Crystal; Symmetry; System; Method; Defect formation energy [eV]
Sn4In2PdSr2; #139; neutral Pd interstitial, supercell size: 36 atoms, reference: pure elements; r2SCAN+rVV10; 0.04